DFT results

amorphous InGaZnO4 of low density (5.53 g/cm³), Zn atom (bonded to 4 O; 3.66 Å from the defect) at interstitial H (charge -1; as H on metal; nearest metals In at 1.9 Å, In at 2.3 Å, Ga at 3.2 Å, In at 3.2 Å and In at 3.3 Å); DFT-r2SCAN (remark: not checked against measurements; a learned potential made the glass; usually not the lowest form at this charge; without the cell's charged background, about 0.2 eV higher per unit of positive charge; with the core hole its sign may differ); Zn 1s binding energy shift without final-state effects, relative to the Zn average in the defect-free film: -0.47 eV; initial-state Zn 1s core-level shift (CLS) from the same atom's binding energy in the pristine structure: -0.13 eV
non-crystalline In-Zn oxide of metal composition In:Zn = 1:5, Zn atom (bonded to 4 O; 2.04 Å from the defect) at an O vacancy (charge +2; the missing O was bonded to 4 Zn; nearest metals Zn at 1.9 Å, Zn at 2.0 Å, Zn at 2.1 Å, Zn at 2.5 Å and Zn at 2.9 Å); DFT-r2SCAN (remark: not checked against measurements; a learned potential made the glass; without the cell's charged background, about 0.2 eV higher per unit of positive charge; with the core hole its sign may differ); Zn 1s binding energy shift without final-state effects, relative to the Zn average in the defect-free film: 0.84 eV; initial-state Zn 1s core-level shift (CLS) from the same atom's binding energy in the pristine structure: 0.52 eV
amorphous indium gallium zinc oxide with an atomic ratio of In:Ga:Zn = 1:3:6, Zn atom (bonded to 3 O and 1 H; to 4 O without the defect; 1.84 Å from the defect) (the lower in shift of 2 such) at an O vacancy holding one H (charge +1; as H on metal; the missing O was bonded to 1 Ga and 3 Zn; nearest metals Zn at 1.7 Å, Zn at 1.9 Å, Zn at 2.2 Å, Ga at 2.9 Å and Zn at 2.9 Å); DFT-r2SCAN (remark: not checked against measurements; a learned potential made the glass; without the cell's charged background, about 0.2 eV higher per unit of positive charge; with the core hole its sign may differ); Zn 1s binding energy shift without final-state effects, relative to the Zn average in the defect-free film: 0.20 eV; initial-state Zn 1s core-level shift (CLS) from the same atom's binding energy in the pristine structure: 0.85 eV
amorphous indium gallium zinc oxide with an atomic ratio of In:Ga:Zn = 3:2:1, Zn atom (bonded to 5 O; 3.61 Å from the defect) at an O vacancy holding one H (charge -1; as H on metal; the missing O was bonded to 3 In and 1 Ga; nearest metals Ga at 2.0 Å, In at 2.3 Å, In at 2.3 Å, In at 2.8 Å and Zn at 3.5 Å); DFT-r2SCAN (remark: not checked against measurements; a learned potential made the glass; it may ionize in a larger cell; metals trap two of the electrons, and in HSE06 such forms are almost never as stable as charge +1; includes a lasting rearrangement of the glass; without the cell's charged background, about 0.2 eV higher per unit of positive charge; with the core hole its sign may differ); Zn 1s binding energy shift without final-state effects, relative to the Zn average in the defect-free film: 0.05 eV; initial-state Zn 1s core-level shift (CLS) from the same atom's binding energy in the pristine structure: 0.00 eV
amorphous indium gallium zinc oxide with an atomic ratio of In:Ga:Zn = 1:2:1, Zn atom (bonded to 4 O; 3.33 Å from the defect) at an O vacancy (charge +2; the missing O was bonded to 3 Ga; nearest metals Ga at 2.5 Å, Ga at 2.7 Å, Ga at 3.3 Å, Zn at 3.3 Å and Zn at 3.4 Å); DFT-r2SCAN (remark: not checked against measurements; a learned potential made the glass; includes a lasting rearrangement of the glass; without the cell's charged background, about 0.2 eV higher per unit of positive charge; with the core hole its sign may differ); Zn 1s binding energy shift without final-state effects, relative to the Zn average in the defect-free film: 0.01 eV; initial-state Zn 1s core-level shift (CLS) from the same atom's binding energy in the pristine structure: -0.07 eV
non-crystalline Ga-Zn oxide of metal composition Ga:Zn = 1:1, Zn atom (bonded to 5 O; to 4 O without the defect; 2.49 Å from the defect) at interstitial H (charge +1; as a hydroxyl; nearest metals Ga at 2.2 Å, Zn at 2.4 Å, Zn at 2.5 Å, Zn at 2.6 Å and Ga at 2.7 Å); DFT-r2SCAN (remark: not checked against measurements; a learned potential made the glass; without the cell's charged background, about 0.2 eV higher per unit of positive charge; with the core hole its sign may differ); Zn 1s binding energy shift without final-state effects, relative to the Zn average in the defect-free film: 0.30 eV; initial-state Zn 1s core-level shift (CLS) from the same atom's binding energy in the pristine structure: 0.32 eV
amorphous indium gallium zinc oxide with an atomic ratio of In:Ga:Zn = 1:3:2, Zn atom (bonded to 4 O; to 5 O without the defect; 2.65 Å from the defect) at an O vacancy holding two H (charge +2; as one H on metal and a hydroxyl; the missing O was bonded to 2 In, 1 Ga and 1 Zn; nearest metals Ga at 1.7 Å, In at 2.2 Å, Zn at 2.6 Å, In at 2.7 Å and Ga at 3.7 Å); DFT-r2SCAN (remark: not checked against measurements; a learned potential made the glass; without the cell's charged background, about 0.2 eV higher per unit of positive charge; with the core hole its sign may differ); Zn 1s binding energy shift without final-state effects, relative to the Zn average in the defect-free film: 0.20 eV; initial-state Zn 1s core-level shift (CLS) from the same atom's binding energy in the pristine structure: 0.24 eV
amorphous indium gallium zinc oxide with an atomic ratio of In:Ga:Zn = 2:2:1, Zn atom (bonded to 5 O; 3.33 Å from the defect) at interstitial H (charge +1; as a hydroxyl; nearest metals Zn at 2.5 Å, Zn at 2.7 Å, Ga at 2.8 Å, In at 2.8 Å and In at 2.9 Å); DFT-r2SCAN (remark: not checked against measurements; a learned potential made the glass; without the cell's charged background, about 0.2 eV higher per unit of positive charge; with the core hole its sign may differ); Zn 1s binding energy shift without final-state effects, relative to the Zn average in the defect-free film: 0.29 eV; initial-state Zn 1s core-level shift (CLS) from the same atom's binding energy in the pristine structure: 0.14 eV
non-crystalline In-Zn oxide of metal composition In:Zn = 5:1, Zn atom (bonded to 4 O; 3.63 Å from the defect) at an O vacancy (charge +2; the missing O was bonded to 4 In and 1 Zn; nearest metals Zn at 2.2 Å, In at 2.5 Å, In at 2.6 Å, In at 2.7 Å and In at 2.8 Å); DFT-r2SCAN (remark: not checked against measurements; a learned potential made the glass; without the cell's charged background, about 0.2 eV higher per unit of positive charge; with the core hole its sign may differ); Zn 1s binding energy shift without final-state effects, relative to the Zn average in the defect-free film: 0.21 eV; initial-state Zn 1s core-level shift (CLS) from the same atom's binding energy in the pristine structure: 0.37 eV
non-crystalline In-Zn oxide of metal composition In:Zn = 1:3, Zn atom (bonded to 4 O; 3.91 Å from the defect) at an O vacancy holding one H (charge -1; as H on metal; the missing O was bonded to 1 In and 3 Zn; nearest metals Zn at 1.9 Å, Zn at 2.0 Å, Zn at 2.1 Å, In at 2.1 Å and Zn at 3.0 Å); DFT-r2SCAN (remark: not checked against measurements; a learned potential made the glass; it may ionize in a larger cell; metals trap two of the electrons, and in HSE06 such forms are almost never as stable as charge +1; without the cell's charged background, about 0.2 eV higher per unit of positive charge; with the core hole its sign may differ); Zn 1s binding energy shift without final-state effects, relative to the Zn average in the defect-free film: 0.34 eV; initial-state Zn 1s core-level shift (CLS) from the same atom's binding energy in the pristine structure: 0.08 eV
amorphous indium gallium zinc oxide with an atomic ratio of In:Ga:Zn = 1:4:1, Zn atom (bonded to 4 O; 2.91 Å from the defect) at an O vacancy holding one H (charge -1; as H on metal; the missing O was bonded to 1 In and 2 Ga; nearest metals Ga at 1.5 Å, In at 1.6 Å, Ga at 2.3 Å, Ga at 3.3 Å and Zn at 3.6 Å); DFT-r2SCAN (remark: not checked against measurements; a learned potential made the glass; metals trap two of the electrons, and in HSE06 such forms are almost never as stable as charge +1; without the cell's charged background, about 0.2 eV higher per unit of positive charge; with the core hole its sign may differ); Zn 1s binding energy shift without final-state effects, relative to the Zn average in the defect-free film: -0.18 eV; initial-state Zn 1s core-level shift (CLS) from the same atom's binding energy in the pristine structure: 0.06 eV
amorphous indium gallium zinc oxide with an atomic ratio of In:Ga:Zn = 3:1:1, Zn atom (bonded to 4 O; 3.74 Å from the defect) at an O vacancy (charge 0; the missing O was bonded to 2 In and 1 Zn; nearest metals In at 1.3 Å, In at 2.2 Å, Zn at 2.8 Å, Ga at 3.2 Å and In at 3.5 Å); DFT-r2SCAN (remark: not checked against measurements; a learned potential made the glass; includes a lasting rearrangement of the glass; with the core hole its sign may differ); Zn 1s binding energy shift without final-state effects, relative to the Zn average in the defect-free film: 0.04 eV; initial-state Zn 1s core-level shift (CLS) from the same atom's binding energy in the pristine structure: 0.13 eV
amorphous indium gallium zinc oxide with an atomic ratio of In:Ga:Zn = 10:1:1, Zn atom (bonded to 4 O; 3.79 Å from the defect) at an O vacancy (charge 0; the missing O was bonded to 2 In and 1 Ga; nearest metals In at 1.7 Å, In at 1.8 Å, Ga at 2.2 Å, In at 3.6 Å and Zn at 3.8 Å); DFT-r2SCAN (remark: not checked against measurements; a learned potential made the glass; it may ionize in a larger cell; with the core hole its sign may differ); Zn 1s binding energy shift without final-state effects, relative to the Zn average in the defect-free film: -0.19 eV; initial-state Zn 1s core-level shift (CLS) from the same atom's binding energy in the pristine structure: 0.04 eV
non-crystalline Ga-Zn oxide of metal composition Ga:Zn = 1:2, Zn atom (bonded to 4 O; 2.99 Å from the defect) at interstitial H (charge +1; as a hydroxyl; nearest metals Zn at 2.3 Å, Ga at 2.4 Å, Ga at 2.8 Å, Zn at 3.0 Å and Zn at 3.1 Å); DFT-r2SCAN (remark: not checked against measurements; a learned potential made the glass; includes a lasting rearrangement of the glass; without the cell's charged background, about 0.2 eV higher per unit of positive charge; with the core hole its sign may differ); Zn 1s binding energy shift without final-state effects, relative to the Zn average in the defect-free film: 0.34 eV; initial-state Zn 1s core-level shift (CLS) from the same atom's binding energy in the pristine structure: 0.39 eV
amorphous In-Ga-Zn oxide (In:Ga:Zn = 4:2:3), Zn atom (bonded to 4 O; 2.01 Å from the defect) at an O vacancy holding one H (charge +1; as H on metal; the missing O was bonded to 1 In, 1 Ga and 1 Zn; nearest metals Ga at 2.0 Å, Zn at 2.0 Å, In at 2.2 Å, In at 3.2 Å and In at 3.3 Å); DFT-r2SCAN (remark: not checked against measurements; a learned potential made the glass; includes a lasting rearrangement of the glass; without the cell's charged background, about 0.2 eV higher per unit of positive charge; with the core hole its sign may differ); Zn 1s binding energy shift without final-state effects, relative to the Zn average in the defect-free film: 0.36 eV; initial-state Zn 1s core-level shift (CLS) from the same atom's binding energy in the pristine structure: 0.40 eV
amorphous indium gallium zinc oxide with an atomic ratio of In:Ga:Zn = 1:1:2, Zn atom (bonded to 4 O; 2.96 Å from the defect) at interstitial H (charge -1; as a hydroxyl; nearest metals Ga at 2.4 Å, In at 2.7 Å, In at 2.8 Å, Zn at 3.0 Å and In at 3.0 Å); DFT-r2SCAN (remark: not checked against measurements; a learned potential made the glass; it may ionize in a larger cell; metals trap two of the electrons, and in HSE06 such forms are almost never as stable as charge +1; includes a lasting rearrangement of the glass; without the cell's charged background, about 0.2 eV higher per unit of positive charge; with the core hole its sign may differ); Zn 1s binding energy shift without final-state effects, relative to the Zn average in the defect-free film: 0.06 eV; initial-state Zn 1s core-level shift (CLS) from the same atom's binding energy in the pristine structure: 0.42 eV